We ran binary-encounter-Bethe (BEB) theory on Hartree-Fock orbitals with an ωB97M-V threshold on gaseous TiMeF2 (name: difluoro(methyl)titanium) (remark: not checked against measurements) and found that its electron-impact ionization rate coefficient (Maxwellian electrons, kT = 2 eV) is 1.3e-16 m³/s.
When gaseous YMe2 (name: dimethylyttrium) is calculated with binary-encounter-Bethe (BEB) theory on G0W0 levels//ωB97X-D3(BJ) (remark: not checked against measurements), the electron-impact ionization rate coefficient (Maxwellian electrons, kT = 2 eV) is 2.2e-15 m³/s, the electron-impact ionization rate coefficient (Maxwellian electrons, kT = 3 eV) is 9.3e-15 m³/s, the electron-impact ionization rate coefficient (Maxwellian electrons, kT = 5 eV) is 3.6e-14 m³/s and the electron-impact ionization rate coefficient (Maxwellian electrons, kT = 10 eV) is 1.3e-13 m³/s.
We ran binary-encounter-Bethe (BEB) theory on G0W0 levels//ωB97X-D3(BJ) on gaseous SiF4(NMe3) (name: tetrafluoro(trimethylamine)silicon) (remark: not checked against measurements) and found that its electron-impact ionization rate coefficient (Maxwellian electrons, kT = 2 eV) is 8.6e-17 m³/s, its electron-impact ionization rate coefficient (Maxwellian electrons, kT = 3 eV) is 1.2e-15 m³/s, its electron-impact ionization rate coefficient (Maxwellian electrons, kT = 5 eV) is 1.2e-14 m³/s and its electron-impact ionization rate coefficient (Maxwellian electrons, kT = 10 eV) is 8.4e-14 m³/s.
When gaseous CoH(chd) (name: (1,3-cyclohexadiene)hydridocobalt) is calculated with binary-encounter-Bethe (BEB) theory on G0W0 levels//ωB97X-D3(BJ) (remark: not checked against measurements), the electron-impact ionization rate coefficient (Maxwellian electrons, kT = 2 eV) is 8.4e-16 m³/s, the electron-impact ionization rate coefficient (Maxwellian electrons, kT = 3 eV) is 5.3e-15 m³/s, the electron-impact ionization rate coefficient (Maxwellian electrons, kT = 5 eV) is 2.9e-14 m³/s and the electron-impact ionization rate coefficient (Maxwellian electrons, kT = 10 eV) is 1.4e-13 m³/s.
We ran binary-encounter-Bethe (BEB) theory on G0W0 levels//ωB97X-D3(BJ) on gaseous AlMe3(py) (name: trimethyl(pyridine)aluminium) (remark: not checked against measurements) and found that its electron-impact ionization rate coefficient (Maxwellian electrons, kT = 2 eV) is 8.3e-16 m³/s, its electron-impact ionization rate coefficient (Maxwellian electrons, kT = 3 eV) is 6.3e-15 m³/s, its electron-impact ionization rate coefficient (Maxwellian electrons, kT = 5 eV) is 3.9e-14 m³/s and its electron-impact ionization rate coefficient (Maxwellian electrons, kT = 10 eV) is 1.9e-13 m³/s.
We ran binary-encounter-Bethe (BEB) theory on G0W0 levels//ωB97X-D3(BJ) on gaseous FSO3H (name: fluorosulfonic acid) (remark: not checked against measurements) and found that its electron-impact ionization rate coefficient (Maxwellian electrons, kT = 2 eV) is 3.3e-17 m³/s, its electron-impact ionization rate coefficient (Maxwellian electrons, kT = 3 eV) is 4.8e-16 m³/s, its electron-impact ionization rate coefficient (Maxwellian electrons, kT = 5 eV) is 4.9e-15 m³/s and its electron-impact ionization rate coefficient (Maxwellian electrons, kT = 10 eV) is 3.6e-14 m³/s.
When gaseous SbHCl2 (name: dichlorohydridoantimony) is calculated with binary-encounter-Bethe (BEB) theory on G0W0 levels//ωB97X-D3(BJ) (remark: not checked against measurements), the electron-impact ionization rate coefficient (Maxwellian electrons, kT = 2 eV) is 3e-16 m³/s, the electron-impact ionization rate coefficient (Maxwellian electrons, kT = 3 eV) is 2.7e-15 m³/s, the electron-impact ionization rate coefficient (Maxwellian electrons, kT = 5 eV) is 1.8e-14 m³/s and the electron-impact ionization rate coefficient (Maxwellian electrons, kT = 10 eV) is 9.1e-14 m³/s.
When gaseous SiCl2(NHMe2) (name: dichloro(dimethylamine)silicon) is calculated with binary-encounter-Bethe (BEB) theory on G0W0 levels//ωB97X-D3(BJ) (remark: not checked against measurements), the electron-impact ionization rate coefficient (Maxwellian electrons, kT = 2 eV) is 7.4e-16 m³/s, the electron-impact ionization rate coefficient (Maxwellian electrons, kT = 3 eV) is 5.2e-15 m³/s, the electron-impact ionization rate coefficient (Maxwellian electrons, kT = 5 eV) is 3e-14 m³/s and the electron-impact ionization rate coefficient (Maxwellian electrons, kT = 10 eV) is 1.5e-13 m³/s.
We ran binary-encounter-Bethe (BEB) theory on G0W0 levels//ωB97X-D3(BJ) on gaseous LaF2 (name: lanthanum difluoride) (remark: not checked against measurements) and found that its electron-impact ionization rate coefficient (Maxwellian electrons, kT = 2 eV) is 2e-15 m³/s, its electron-impact ionization rate coefficient (Maxwellian electrons, kT = 3 eV) is 7.1e-15 m³/s, its electron-impact ionization rate coefficient (Maxwellian electrons, kT = 5 eV) is 2.4e-14 m³/s and its electron-impact ionization rate coefficient (Maxwellian electrons, kT = 10 eV) is 7.7e-14 m³/s.
When gaseous Pt(CO)3(PMe3) (name: tricarbonyl(trimethylphosphine)platinum) is calculated with binary-encounter-Bethe (BEB) theory on Hartree-Fock orbitals with an ωB97M-V threshold (remark: not checked against measurements), the electron-impact ionization rate coefficient (Maxwellian electrons, kT = 2 eV) is 8.2e-16 m³/s, the electron-impact ionization rate coefficient (Maxwellian electrons, kT = 3 eV) is 5.2e-15 m³/s, the electron-impact ionization rate coefficient (Maxwellian electrons, kT = 5 eV) is 3e-14 m³/s and the electron-impact ionization rate coefficient (Maxwellian electrons, kT = 10 eV) is 1.6e-13 m³/s.
We ran binary-encounter-Bethe (BEB) theory on G0W0 levels//ωB97X-D3(BJ) on gaseous CHClBr2 (name: dibromochloromethane) (remark: not checked against measurements) and found that its electron-impact ionization rate coefficient (Maxwellian electrons, kT = 2 eV) is 3.6e-16 m³/s, its electron-impact ionization rate coefficient (Maxwellian electrons, kT = 3 eV) is 3.2e-15 m³/s, its electron-impact ionization rate coefficient (Maxwellian electrons, kT = 5 eV) is 2.1e-14 m³/s and its electron-impact ionization rate coefficient (Maxwellian electrons, kT = 10 eV) is 1.1e-13 m³/s.
When gaseous InMe2(vinyl) (name: dimethyl(vinyl)indium) is calculated with binary-encounter-Bethe (BEB) theory on G0W0 levels//ωB97X-D3(BJ) (remark: not checked against measurements), the electron-impact ionization rate coefficient (Maxwellian electrons, kT = 2 eV) is 5.5e-16 m³/s, the electron-impact ionization rate coefficient (Maxwellian electrons, kT = 3 eV) is 4.1e-15 m³/s, the electron-impact ionization rate coefficient (Maxwellian electrons, kT = 5 eV) is 2.5e-14 m³/s and the electron-impact ionization rate coefficient (Maxwellian electrons, kT = 10 eV) is 1.2e-13 m³/s.